Relaxed structures from a DFT study of an adlayer of EtCp on Al-terminated Ni2Al3(10-11)

They can include metastable forms and reference structures, such as a clean host or a free molecule. Learned potentials proposed many of the starting structures, and made any amorphous part.

A slab (Al96C7H9Ni48), relaxed in rev-vdW-DF2 with the first 80 atoms held:
160
Lattice="14.4624 0 0 -5.5086 13.3723 0 0 0 30" pbc="T T F"
Al 3.022 0.398 6
Al 11.372 2.069 6
Al 5.26 3.741 6
Al -0.852 5.412 6
Al 7.498 7.084 6
Al 1.386 8.755 6
Al 9.737 10.427 6
Al 3.625 12.099 6
Al 5.679 1.039 6.107
Al 8.526 1.554 6.054
Al -0.432 2.711 6.107
Al 2.414 3.226 6.054
Al 7.918 4.382 6.107
Al 10.764 4.897 6.054
Al 1.806 6.054 6.107
Al 4.652 6.569 6.054
Al 10.156 7.725 6.107
Al -1.46 8.24 6.054
Al 4.044 9.397 6.107
Al 6.891 9.912 6.054
Al -2.068 11.068 6.107
Al 0.779 11.583 6.054
Al 6.283 12.74 6.107
Al -5.333 13.255 6.054
Ni 1.365 1.507 7.418
Ni 9.716 3.178 7.418
Ni 3.604 4.85 7.418
Ni -2.508 6.521 7.418
Ni 5.842 8.193 7.418
Ni -0.27 9.864 7.418
Ni 8.081 11.536 7.418
Ni 1.969 13.207 7.418
Ni 10.133 0.478 7.528
Ni 4.022 2.149 7.528
Ni 12.372 3.821 7.528
Ni 6.26 5.492 7.528
Ni 0.148 7.164 7.528
Ni 8.498 8.835 7.528
Ni 2.386 10.507 7.528
Ni -3.725 12.178 7.528
Al 5.819 0.945 8.839
Al -0.292 2.617 8.839
Al 8.058 4.288 8.839
Al 1.946 5.96 8.839
Al 10.296 7.631 8.839
Al 4.184 9.303 8.839
Al -1.928 10.974 8.839
Al 6.423 12.646 8.839
Al 2.973 0.43 8.892
Al 8.477 1.587 8.946
Al 11.324 2.102 8.892
Al 2.365 3.258 8.946
Al 5.212 3.773 8.892
Al 10.716 4.929 8.946
Al -0.9 5.445 8.892
Al 4.604 6.601 8.946
Al 7.45 7.116 8.892
Al -1.508 8.273 8.946
Al 1.338 8.788 8.892
Al 6.843 9.944 8.946
Al 9.689 10.459 8.892
Al 0.73 11.616 8.946
Al 3.577 12.131 8.892
Al -5.381 13.287 8.946
Ni 10.275 0.383 10.257
Ni 4.163 2.054 10.257
Ni 12.514 3.726 10.257
Ni 6.402 5.397 10.257
Ni 0.29 7.069 10.257
Ni 8.64 8.74 10.257
Ni 2.529 10.412 10.257
Ni -3.583 12.083 10.257
Ni 12.932 1.025 10.366
Ni 6.82 2.696 10.366
Ni 0.708 4.368 10.366
Ni 9.058 6.04 10.366
Ni 2.946 7.711 10.366
Ni -3.166 9.383 10.366
Ni 5.185 11.054 10.366
Ni -0.927 12.726 10.366
Al 8.601 1.492 11.636
Al 4.718 6.504 11.646
Al -1.384 8.188 11.646
Al 0.865 11.537 11.637
Al -5.249 13.22 11.647
Al 5.777 0.972 11.737
Al 2.51 3.162 11.705
Al 8.034 4.302 11.7
Al 10.841 4.844 11.65
Al 10.257 7.656 11.72
Al 4.153 9.313 11.73
Al 6.973 9.857 11.653
Al -1.95 10.992 11.702
Al 6.401 12.672 11.73
Al 2.929 0.447 11.754
Al 11.273 2.12 11.768
Al -0.345 2.653 11.769
Al 5.18 3.807 11.755
Al -0.953 5.478 11.76
Al 1.893 5.999 11.771
Al 7.404 7.136 11.777
Al 1.3 8.829 11.761
Al 9.651 10.495 11.775
Al 3.549 12.149 11.784
Ni 13.128 0.918 13.245
Ni 1.316 1.576 13.242
Ni 7.004 2.562 13.189
Ni 0.852 4.28 13.157
Ni 3.521 4.868 13.243
Ni 9.22 5.919 13.208
Ni -2.611 6.586 13.25
Ni 3.125 7.569 13.244
Ni -2.997 9.28 13.204
Ni 5.361 10.937 13.209
Ni -0.733 12.604 13.191
Ni 9.616 3.246 13.251
Ni 5.755 8.241 13.289
Ni -0.368 9.929 13.252
Ni 8.002 11.6 13.288
Ni 1.905 13.248 13.282
Al 3.105 0.501 14.431
Al 8.837 1.372 14.407
Al 5.192 3.619 14.433
Al 7.785 4.433 14.44
Al 11.028 4.73 14.428
Al 4.951 6.316 14.398
Al -1.215 8.065 14.412
Al 1.355 8.667 14.442
Al 7.14 9.746 14.439
Al -2.162 11.167 14.445
Al 1.067 11.361 14.411
Al -4.993 13.08 14.4
Al 5.691 1.03 14.524
Al 11.431 2.129 14.458
Al -0.837 5.419 14.493
Al 7.522 7.089 14.49
Al 10.11 7.756 14.486
Al 3.95 9.432 14.485
Al 9.742 10.407 14.488
Al 3.654 12.078 14.503
Al 6.214 12.814 14.486
Al -0.344 2.688 14.654
Al 2.496 3.166 14.703
Al 1.88 5.975 14.678
C 1.722 3.688 16.515
C 0.223 3.255 16.556
C 1.694 5.238 16.628
C -0.511 4.494 16.944
H 0.39 7.711 17.045
C 0.328 5.58 17.077
H -2.095 7.094 17.116
H 0.022 2.417 17.244
H 2.495 5.678 17.243
H -1.558 4.491 17.252
H 2.286 3.239 17.351
C 0.002 6.902 17.697
C -1.468 7.15 18.022
H -1.608 8.147 18.464
H 0.608 6.975 18.621
H -1.854 6.407 18.736

A slab (Al96C7H9Ni48), relaxed in rev-vdW-DF2 with the first 80 atoms held:
160
Lattice="14.4624 0 0 -5.5086 13.3723 0 0 0 30" pbc="T T F"
Al 3.022 0.398 6
Al 11.372 2.069 6
Al 5.26 3.741 6
Al -0.852 5.412 6
Al 7.498 7.084 6
Al 1.386 8.755 6
Al 9.737 10.427 6
Al 3.625 12.099 6
Al 5.679 1.039 6.107
Al 8.526 1.554 6.054
Al -0.432 2.711 6.107
Al 2.414 3.226 6.054
Al 7.918 4.382 6.107
Al 10.764 4.897 6.054
Al 1.806 6.054 6.107
Al 4.652 6.569 6.054
Al 10.156 7.725 6.107
Al -1.46 8.24 6.054
Al 4.044 9.397 6.107
Al 6.891 9.912 6.054
Al -2.068 11.068 6.107
Al 0.779 11.583 6.054
Al 6.283 12.74 6.107
Al -5.333 13.255 6.054
Ni 1.365 1.507 7.418
Ni 9.716 3.178 7.418
Ni 3.604 4.85 7.418
Ni -2.508 6.521 7.418
Ni 5.842 8.193 7.418
Ni -0.27 9.864 7.418
Ni 8.081 11.536 7.418
Ni 1.969 13.207 7.418
Ni 10.133 0.478 7.528
Ni 4.022 2.149 7.528
Ni 12.372 3.821 7.528
Ni 6.26 5.492 7.528
Ni 0.148 7.164 7.528
Ni 8.498 8.835 7.528
Ni 2.386 10.507 7.528
Ni -3.725 12.178 7.528
Al 5.819 0.945 8.839
Al -0.292 2.617 8.839
Al 8.058 4.288 8.839
Al 1.946 5.96 8.839
Al 10.296 7.631 8.839
Al 4.184 9.303 8.839
Al -1.928 10.974 8.839
Al 6.423 12.646 8.839
Al 2.973 0.43 8.892
Al 8.477 1.587 8.946
Al 11.324 2.102 8.892
Al 2.365 3.258 8.946
Al 5.212 3.773 8.892
Al 10.716 4.929 8.946
Al -0.9 5.445 8.892
Al 4.604 6.601 8.946
Al 7.45 7.116 8.892
Al -1.508 8.273 8.946
Al 1.338 8.788 8.892
Al 6.843 9.944 8.946
Al 9.689 10.459 8.892
Al 0.73 11.616 8.946
Al 3.577 12.131 8.892
Al -5.381 13.287 8.946
Ni 10.275 0.383 10.257
Ni 4.163 2.054 10.257
Ni 12.514 3.726 10.257
Ni 6.402 5.397 10.257
Ni 0.29 7.069 10.257
Ni 8.64 8.74 10.257
Ni 2.529 10.412 10.257
Ni -3.583 12.083 10.257
Ni 12.932 1.025 10.366
Ni 6.82 2.696 10.366
Ni 0.708 4.368 10.366
Ni 9.058 6.04 10.366
Ni 2.946 7.711 10.366
Ni -3.166 9.383 10.366
Ni 5.185 11.054 10.366
Ni -0.927 12.726 10.366
Al 2.501 3.177 11.635
Al 10.848 4.858 11.646
Al 4.725 6.507 11.633
Al 0.85 11.524 11.642
Al -5.26 13.193 11.649
Al 5.79 0.959 11.726
Al 8.609 1.499 11.654
Al -0.312 2.632 11.697
Al 8.035 4.313 11.728
Al -0.943 5.459 11.749
Al 1.904 5.986 11.737
Al -1.363 8.171 11.697
Al 4.16 9.317 11.698
Al 6.976 9.867 11.652
Al -1.957 10.997 11.736
Al 6.388 12.669 11.727
Al 2.935 0.466 11.767
Al 11.286 2.137 11.774
Al 5.183 3.792 11.784
Al 7.395 7.135 11.765
Al 10.241 7.668 11.773
Al 1.303 8.822 11.757
Al 9.656 10.485 11.812
Al 3.534 12.153 11.779
Ni 13.098 0.925 13.193
Ni 1.268 1.574 13.248
Ni 6.992 2.584 13.207
Ni 0.903 4.243 13.185
Ni 9.25 5.925 13.237
Ni -2.556 6.579 13.236
Ni 3.128 7.576 13.187
Ni 5.732 8.26 13.24
Ni -3.007 9.283 13.15
Ni 5.34 10.939 13.2
Ni -0.742 12.59 13.227
Ni 9.634 3.238 13.287
Ni 3.542 4.892 13.28
Ni -0.358 9.885 13.279
Ni 7.988 11.594 13.273
Ni 1.883 13.262 13.286
Al 8.762 1.397 14.446
Al -0.529 2.802 14.441
Al 2.698 3.01 14.409
Al 11.1 4.716 14.404
Al -0.769 5.501 14.424
Al 4.972 6.387 14.402
Al 1.321 8.622 14.432
Al 3.904 9.456 14.438
Al 7.116 9.753 14.436
Al 1.097 11.331 14.381
Al -5.092 13.087 14.424
Al 2.988 0.319 14.452
Al 5.583 1.079 14.48
Al 11.372 2.039 14.483
Al 5.288 3.724 14.505
Al 7.843 4.467 14.483
Al 1.818 6.038 14.525
Al 7.567 7.168 14.451
Al 3.66 12.119 14.493
Al 6.259 12.76 14.502
Al 9.73 10.4 14.587
Al -2.066 11.032 14.571
Al 10.252 7.663 14.661
Al -1.386 8.167 14.673
C 10.776 8.402 16.492
C -4.071 9.923 16.488
C -2.14 8.393 16.626
C -2.783 10.638 16.8
H -0.145 12.108 16.929
H 0.384 9.591 16.98
C -1.744 9.739 17.019
H -1.696 7.576 17.213
H 9.603 10.173 17.218
H -2.759 11.67 17.156
H 10.297 7.873 17.334
C -0.405 10.045 17.613
C -0.095 11.519 17.861
H 0.915 11.64 18.277
H -0.349 9.483 18.565
H -0.809 11.969 18.567

A slab (Al96C7H9Ni48), relaxed in rev-vdW-DF2 with the first 80 atoms held:
160
Lattice="14.4624 0 0 -5.5086 13.3723 0 0 0 30" pbc="T T F"
Al 3.022 0.398 6
Al 11.372 2.069 6
Al 5.26 3.741 6
Al -0.852 5.412 6
Al 7.498 7.084 6
Al 1.386 8.755 6
Al 9.737 10.427 6
Al 3.625 12.099 6
Al 5.679 1.039 6.107
Al 8.526 1.554 6.054
Al -0.432 2.711 6.107
Al 2.414 3.226 6.054
Al 7.918 4.382 6.107
Al 10.764 4.897 6.054
Al 1.806 6.054 6.107
Al 4.652 6.569 6.054
Al 10.156 7.725 6.107
Al -1.46 8.24 6.054
Al 4.044 9.397 6.107
Al 6.891 9.912 6.054
Al -2.068 11.068 6.107
Al 0.779 11.583 6.054
Al 6.283 12.74 6.107
Al -5.333 13.255 6.054
Ni 1.365 1.507 7.418
Ni 9.716 3.178 7.418
Ni 3.604 4.85 7.418
Ni -2.508 6.521 7.418
Ni 5.842 8.193 7.418
Ni -0.27 9.864 7.418
Ni 8.081 11.536 7.418
Ni 1.969 13.207 7.418
Ni 10.133 0.478 7.528
Ni 4.022 2.149 7.528
Ni 12.372 3.821 7.528
Ni 6.26 5.492 7.528
Ni 0.148 7.164 7.528
Ni 8.498 8.835 7.528
Ni 2.386 10.507 7.528
Ni -3.725 12.178 7.528
Al 5.819 0.945 8.839
Al -0.292 2.617 8.839
Al 8.058 4.288 8.839
Al 1.946 5.96 8.839
Al 10.296 7.631 8.839
Al 4.184 9.303 8.839
Al -1.928 10.974 8.839
Al 6.423 12.646 8.839
Al 2.973 0.43 8.892
Al 8.477 1.587 8.946
Al 11.324 2.102 8.892
Al 2.365 3.258 8.946
Al 5.212 3.773 8.892
Al 10.716 4.929 8.946
Al -0.9 5.445 8.892
Al 4.604 6.601 8.946
Al 7.45 7.116 8.892
Al -1.508 8.273 8.946
Al 1.338 8.788 8.892
Al 6.843 9.944 8.946
Al 9.689 10.459 8.892
Al 0.73 11.616 8.946
Al 3.577 12.131 8.892
Al -5.381 13.287 8.946
Ni 10.275 0.383 10.257
Ni 4.163 2.054 10.257
Ni 12.514 3.726 10.257
Ni 6.402 5.397 10.257
Ni 0.29 7.069 10.257
Ni 8.64 8.74 10.257
Ni 2.529 10.412 10.257
Ni -3.583 12.083 10.257
Ni 12.932 1.025 10.366
Ni 6.82 2.696 10.366
Ni 0.708 4.368 10.366
Ni 9.058 6.04 10.366
Ni 2.946 7.711 10.366
Ni -3.166 9.383 10.366
Ni 5.185 11.054 10.366
Ni -0.927 12.726 10.366
Al 8.596 1.496 11.644
Al 2.484 3.163 11.649
Al 4.74 6.524 11.634
Al -1.376 8.199 11.644
Al 6.964 9.85 11.632
Al -0.328 2.641 11.726
Al 8.024 4.304 11.731
Al 10.847 4.843 11.653
Al 1.923 5.976 11.697
Al 10.275 7.655 11.727
Al 4.144 9.331 11.735
Al 0.873 11.518 11.68
Al 3.54 12.164 11.749
Al 6.397 12.66 11.7
Al -5.247 13.21 11.653
Al 2.941 0.453 11.821
Al 5.779 0.976 11.753
Al 11.28 2.123 11.776
Al 5.17 3.814 11.758
Al -0.938 5.478 11.774
Al 7.423 7.136 11.784
Al 1.299 8.804 11.754
Al 9.635 10.479 11.763
Al -1.979 11.009 11.766
Ni -0.764 12.623 13.148
Ni 13.084 0.911 13.195
Ni 7 2.56 13.233
Ni 0.876 4.267 13.199
Ni 3.502 4.924 13.239
Ni 9.231 5.924 13.21
Ni 3.137 7.591 13.184
Ni -2.968 9.27 13.238
Ni -0.315 9.92 13.237
Ni 5.372 10.917 13.192
Ni 7.975 11.602 13.241
Ni 1.268 1.569 13.272
Ni 9.632 3.233 13.281
Ni -2.592 6.581 13.285
Ni 5.781 8.235 13.279
Ni 1.887 13.228 13.269
Al 8.829 1.319 14.396
Al 2.664 3.056 14.423
Al 5.224 3.675 14.44
Al 11.004 4.737 14.444
Al 1.71 6.145 14.443
Al 4.928 6.358 14.409
Al -1.127 8.055 14.403
Al 1.468 8.841 14.436
Al 7.223 9.72 14.399
Al 9.813 10.518 14.448
Al 3.573 11.981 14.419
Al 6.16 12.793 14.446
Al -5.113 13.104 14.44
Al 11.401 2.083 14.489
Al -0.462 2.73 14.5
Al 7.828 4.41 14.492
Al -0.854 5.381 14.483
Al 7.52 7.054 14.505
Al 10.074 7.815 14.478
Al 4.056 9.383 14.521
Al 3.004 0.379 14.607
Al 5.704 0.996 14.609
Al -1.968 11.026 14.636
Al 0.876 11.503 14.623
C -1.495 11.732 16.499
C -1.745 13.284 16.458
C 5.178 0.535 16.605
C -0.018 11.595 16.79
H 8.039 0.285 16.88
C 0.565 12.842 17.016
H 5.256 1.472 17.174
H 0.417 10.669 17.174
H 3.102 0.232 17.282
H -2.099 11.224 17.27
H 2.869 11.169 17.328
C 1.908 13.109 17.62
C 2.673 11.893 18.134
H 7.258 0.464 18.438
H 3.644 12.198 18.55
H 2.111 11.375 18.925

A slab (Al96C7H9Ni48), relaxed in rev-vdW-DF2 with the first 80 atoms held:
160
Lattice="14.4624 0 0 -5.5086 13.3723 0 0 0 30" pbc="T T F"
Al 3.022 0.398 6
Al 11.372 2.069 6
Al 5.26 3.741 6
Al -0.852 5.412 6
Al 7.498 7.084 6
Al 1.386 8.755 6
Al 9.737 10.427 6
Al 3.625 12.099 6
Al 5.679 1.039 6.107
Al 8.526 1.554 6.054
Al -0.432 2.711 6.107
Al 2.414 3.226 6.054
Al 7.918 4.382 6.107
Al 10.764 4.897 6.054
Al 1.806 6.054 6.107
Al 4.652 6.569 6.054
Al 10.156 7.725 6.107
Al -1.46 8.24 6.054
Al 4.044 9.397 6.107
Al 6.891 9.912 6.054
Al -2.068 11.068 6.107
Al 0.779 11.583 6.054
Al 6.283 12.74 6.107
Al -5.333 13.255 6.054
Ni 1.365 1.507 7.418
Ni 9.716 3.178 7.418
Ni 3.604 4.85 7.418
Ni -2.508 6.521 7.418
Ni 5.842 8.193 7.418
Ni -0.27 9.864 7.418
Ni 8.081 11.536 7.418
Ni 1.969 13.207 7.418
Ni 10.133 0.478 7.528
Ni 4.022 2.149 7.528
Ni 12.372 3.821 7.528
Ni 6.26 5.492 7.528
Ni 0.148 7.164 7.528
Ni 8.498 8.835 7.528
Ni 2.386 10.507 7.528
Ni -3.725 12.178 7.528
Al 5.819 0.945 8.839
Al -0.292 2.617 8.839
Al 8.058 4.288 8.839
Al 1.946 5.96 8.839
Al 10.296 7.631 8.839
Al 4.184 9.303 8.839
Al -1.928 10.974 8.839
Al 6.423 12.646 8.839
Al 2.973 0.43 8.892
Al 8.477 1.587 8.946
Al 11.324 2.102 8.892
Al 2.365 3.258 8.946
Al 5.212 3.773 8.892
Al 10.716 4.929 8.946
Al -0.9 5.445 8.892
Al 4.604 6.601 8.946
Al 7.45 7.116 8.892
Al -1.508 8.273 8.946
Al 1.338 8.788 8.892
Al 6.843 9.944 8.946
Al 9.689 10.459 8.892
Al 0.73 11.616 8.946
Al 3.577 12.131 8.892
Al -5.381 13.287 8.946
Ni 10.275 0.383 10.257
Ni 4.163 2.054 10.257
Ni 12.514 3.726 10.257
Ni 6.402 5.397 10.257
Ni 0.29 7.069 10.257
Ni 8.64 8.74 10.257
Ni 2.529 10.412 10.257
Ni -3.583 12.083 10.257
Ni 12.932 1.025 10.366
Ni 6.82 2.696 10.366
Ni 0.708 4.368 10.366
Ni 9.058 6.04 10.366
Ni 2.946 7.711 10.366
Ni -3.166 9.383 10.366
Ni 5.185 11.054 10.366
Ni -0.927 12.726 10.366
Al 2.499 3.18 11.636
Al 10.849 4.861 11.646
Al 4.728 6.507 11.637
Al 6.968 9.862 11.645
Al 0.843 11.519 11.647
Al -5.255 13.204 11.65
Al 5.787 0.955 11.73
Al 8.608 1.499 11.653
Al -0.314 2.634 11.7
Al 8.036 4.314 11.73
Al 1.905 5.988 11.737
Al -1.364 8.175 11.705
Al 4.16 9.316 11.702
Al 6.385 12.673 11.72
Al 2.937 0.47 11.768
Al 11.288 2.137 11.777
Al 5.184 3.792 11.784
Al -0.943 5.462 11.755
Al 7.398 7.136 11.76
Al 10.24 7.665 11.771
Al 1.305 8.822 11.754
Al 9.638 10.495 11.76
Al -1.981 11.01 11.769
Al 3.529 12.152 11.775
Ni 13.104 0.921 13.208
Ni 6.995 2.578 13.208
Ni 0.902 4.249 13.189
Ni 9.258 5.928 13.244
Ni -2.557 6.591 13.243
Ni 3.133 7.578 13.191
Ni -3.03 9.283 13.156
Ni -0.353 9.884 13.242
Ni 5.344 10.938 13.203
Ni 7.982 11.607 13.249
Ni -0.754 12.585 13.245
Ni 1.265 1.574 13.25
Ni 9.638 3.24 13.289
Ni 3.543 4.893 13.282
Ni 5.745 8.259 13.252
Ni 1.88 13.256 13.288
Al 8.773 1.387 14.439
Al -0.532 2.815 14.44
Al 2.701 3.007 14.407
Al 11.113 4.717 14.397
Al -0.765 5.523 14.433
Al 4.967 6.387 14.411
Al 7.567 7.147 14.441
Al 1.321 8.637 14.431
Al 3.916 9.447 14.444
Al 7.146 9.753 14.41
Al 1.07 11.334 14.4
Al -5.078 13.075 14.428
Al 2.989 0.321 14.458
Al 5.584 1.074 14.486
Al 11.376 2.045 14.49
Al 5.29 3.722 14.503
Al 7.849 4.455 14.486
Al 1.819 6.046 14.524
Al 9.736 10.411 14.494
Al 3.646 12.102 14.489
Al 6.237 12.771 14.486
Al 10.256 7.686 14.676
Al -1.375 8.188 14.704
Al -2.014 10.996 14.652
C -2.157 8.706 16.515
C 10.863 8.14 16.626
C -2.329 10.257 16.553
C -3.756 10.463 16.936
H 8.08 8.398 17.04
C 10.024 9.273 17.072
H 7.699 10.931 17.1
H 10.759 7.233 17.243
H -1.633 10.763 17.245
H -4.152 11.433 17.244
H -1.528 8.357 17.353
C 8.677 9.069 17.691
C 7.883 10.333 18.009
H 6.906 10.082 18.447
H 8.84 8.485 18.617
H 8.417 10.977 18.723

A slab (Al96C14H18Ni48), relaxed in rev-vdW-DF2 with the first 80 atoms held:
176
Lattice="14.4624 0 0 -5.5086 13.3723 0 0 0 30" pbc="T T F"
Al 3.022 0.398 6
Al 11.372 2.069 6
Al 5.26 3.741 6
Al -0.852 5.412 6
Al 7.498 7.084 6
Al 1.386 8.755 6
Al 9.737 10.427 6
Al 3.625 12.099 6
Al 5.679 1.039 6.107
Al 8.526 1.554 6.054
Al -0.432 2.711 6.107
Al 2.414 3.226 6.054
Al 7.918 4.382 6.107
Al 10.764 4.897 6.054
Al 1.806 6.054 6.107
Al 4.652 6.569 6.054
Al 10.156 7.725 6.107
Al -1.46 8.24 6.054
Al 4.044 9.397 6.107
Al 6.891 9.912 6.054
Al -2.068 11.068 6.107
Al 0.779 11.583 6.054
Al 6.283 12.74 6.107
Al -5.333 13.255 6.054
Ni 1.365 1.507 7.418
Ni 9.716 3.178 7.418
Ni 3.604 4.85 7.418
Ni -2.508 6.521 7.418
Ni 5.842 8.193 7.418
Ni -0.27 9.864 7.418
Ni 8.081 11.536 7.418
Ni 1.969 13.207 7.418
Ni 10.133 0.478 7.528
Ni 4.022 2.149 7.528
Ni 12.372 3.821 7.528
Ni 6.26 5.492 7.528
Ni 0.148 7.164 7.528
Ni 8.498 8.835 7.528
Ni 2.386 10.507 7.528
Ni -3.725 12.178 7.528
Al 5.819 0.945 8.839
Al -0.292 2.617 8.839
Al 8.058 4.288 8.839
Al 1.946 5.96 8.839
Al 10.296 7.631 8.839
Al 4.184 9.303 8.839
Al -1.928 10.974 8.839
Al 6.423 12.646 8.839
Al 2.973 0.43 8.892
Al 8.477 1.587 8.946
Al 11.324 2.102 8.892
Al 2.365 3.258 8.946
Al 5.212 3.773 8.892
Al 10.716 4.929 8.946
Al -0.9 5.445 8.892
Al 4.604 6.601 8.946
Al 7.45 7.116 8.892
Al -1.508 8.273 8.946
Al 1.338 8.788 8.892
Al 6.843 9.944 8.946
Al 9.689 10.459 8.892
Al 0.73 11.616 8.946
Al 3.577 12.131 8.892
Al -5.381 13.287 8.946
Ni 10.275 0.383 10.257
Ni 4.163 2.054 10.257
Ni 12.514 3.726 10.257
Ni 6.402 5.397 10.257
Ni 0.29 7.069 10.257
Ni 8.64 8.74 10.257
Ni 2.529 10.412 10.257
Ni -3.583 12.083 10.257
Ni 12.932 1.025 10.366
Ni 6.82 2.696 10.366
Ni 0.708 4.368 10.366
Ni 9.058 6.04 10.366
Ni 2.946 7.711 10.366
Ni -3.166 9.383 10.366
Ni 5.185 11.054 10.366
Ni -0.927 12.726 10.366
Al 8.594 1.504 11.639
Al 2.49 3.163 11.643
Al 4.742 6.542 11.646
Al -1.396 8.172 11.632
Al -5.26 13.209 11.63
Al 5.786 0.972 11.728
Al 11.273 2.137 11.737
Al -0.34 2.64 11.746
Al 8.028 4.31 11.72
Al 10.87 4.843 11.686
Al 1.929 5.979 11.706
Al 6.974 9.837 11.681
Al 9.649 10.516 11.731
Al -1.956 10.982 11.704
Al 0.863 11.535 11.659
Al 6.382 12.678 11.739
Al 2.936 0.447 11.785
Al 5.16 3.805 11.761
Al -0.923 5.474 11.755
Al 7.415 7.128 11.805
Al 10.238 7.673 11.775
Al 1.277 8.805 11.764
Al 4.128 9.338 11.772
Al 3.54 12.159 11.816
Ni 9.226 5.933 13.137
Ni 5.335 10.963 13.14
Ni 13.13 0.885 13.212
Ni 7.003 2.594 13.213
Ni 9.646 3.269 13.24
Ni 0.888 4.24 13.191
Ni 3.501 4.917 13.25
Ni -2.566 6.537 13.227
Ni 3.122 7.601 13.231
Ni 5.785 8.256 13.242
Ni -2.974 9.235 13.214
Ni -0.38 9.928 13.245
Ni 7.979 11.58 13.231
Ni -0.781 12.61 13.195
Ni 1.297 1.548 13.282
Ni 1.868 13.272 13.27
Al 8.853 1.369 14.36
Al 11.411 2.107 14.391
Al 2.686 3.064 14.422
Al 5.293 3.776 14.443
Al -0.9 5.303 14.434
Al 1.673 6.146 14.442
Al 4.962 6.398 14.393
Al -1.118 7.998 14.373
Al 1.455 8.854 14.447
Al 9.603 10.206 14.358
Al -2.238 11.12 14.438
Al 0.982 11.44 14.444
Al -5.002 12.967 14.364
Al 3.058 0.405 14.504
Al 5.642 1.085 14.491
Al -0.454 2.696 14.526
Al 7.928 4.431 14.54
Al 10.876 4.817 14.645
Al 7.589 7.194 14.566
Al 4.154 9.345 14.646
Al 6.977 9.854 14.602
Al 3.592 12.07 14.597
Al 6.275 12.74 14.582
Al 10.308 7.627 14.672
C 8.253 6.656 16.464
C 9.813 6.852 16.494
C 4.598 10.095 16.509
C 4.345 11.643 16.454
C 10.383 5.42 16.621
C 5.755 12.278 16.583
C 8.06 5.178 16.734
C 6.073 9.967 16.789
H 8.604 12.081 16.836
H 7.671 2.194 16.86
H 10.204 2.633 16.93
C 9.282 4.553 16.986
C 6.661 11.215 16.987
H 7.112 4.777 17.1
H 11.313 5.29 17.192
H 7.739 7.258 17.234
H 6.52 9.04 17.157
H 9.009 9.592 17.184
H 5.833 13.212 17.159
H 10.123 7.48 17.349
H 3.997 9.588 17.283
H 3.68 11.974 17.271
C 9.488 3.189 17.569
C 8.011 11.492 17.57
C 8.234 2.349 17.798
C 8.816 10.28 18.023
H 8.497 1.358 18.194
H 9.79 10.591 18.426
H 7.854 12.187 18.416
H 7.548 2.83 18.511
H 10.025 3.334 18.525
H 8.286 9.716 18.805
